We ran DFT-r2SCAN on the (001) surface of InSe4Ta4Te4 (space group F-43m) (film thickness 11.2 Å) and found that its E_vac − EF is 4.72 eV.